DFT results

A (100) thin film of Ni2InSn2 (about 9 Å thick ({100} on the underlying tetragonal axes), with Bi for the outermost Sn) was studied in WC, where its work function φ equals 3.93 eV. Ba2CuZn (R3m, No. 160) was studied in GGA-PBEsol, where its compression modulus equals 16 GPa. Within r2SCAN+SOC, a Pd dopant on an Ag site (Pd_Ag) (site 1 of 2) in Ba2Ag (P31m, No. 157) (1 in 9) is found to have a density of electronic states g(E) within roughly 0.4 eV on either side of the Fermi level of 1.071 states/eV per atom. A Ti dopant on a Ru site (Ti_Ru) (site 2 of 2) in 6H-barium ruthenium trioxide (1 in 6) was studied in r2SCAN meta-GGA (remark: doubtful: the cells may be in different spin or electronic states, so their differences needn't come from the stated change), where its substitution energy E_sub equals -7.95 eV. Within r2SCAN meta-GGA, a neutral Rh-on-Ti antisite (next to 8 Ti) in Ti5Rh3 (Im-3m) (32-atom cell) is found to have a density of electronic states g(E) within roughly 0.4 eV on either side of the Fermi level of 0.972 states/eV per atom. Within GGA-PBEsol, Gd2O3 (C2/m) is found to have a maximum local spin moment of 6.778 μ_B. the Cs2PoCl2Br4 (101) surface (I4/mmm, No. 139) (6.3 Å film) was studied in HSE06 hybrid DFT, where its average nearest-neighbor distance ⟨d_NN⟩ equals 2.895 Å, its film thickness t from the outermost nuclear positions equals 3.261 Å and its minimum atomic pair distance r_min equals 2.611 Å. Within rev-vdW-DF2, a neutral Li interstitial (Li_i) in ZrSnS3Te (P3m1, No. 156) (24-atom cell) is found to have a density of electronic states g(E) within roughly 0.4 eV on either side of the Fermi level of 0.267 states/eV per atom. Within r2SCAN meta-GGA, the BaCaSb (001) surface (P4/nmm, No. 129) (17.6 Å film) is found to have a density of electronic states g(E) within roughly 0.2 eV on either side of the Fermi level of 1.641 states/eV per atom. the V5MoMn4 (101) surface (P4/mmm, No. 123) (8.5 Å film) was studied in HSE06 hybrid DFT, where its work function φ equals 3.97 eV. Within HSEsol, the Ge2Si5C (010) surface (Cm, No. 8) (9.2 Å film) is found to have a calculated band gap E_g of 0.52 eV. Within N12, a Sc dopant on an Y site (Sc_Y) (8-fold site) in Y5Ge3 (P63/mcm, No. 193) (1 in 20) (remark: doubtful: it includes the strain energy of another functional's geometry) is found to have a substitution energy E_sub of -0.01 eV.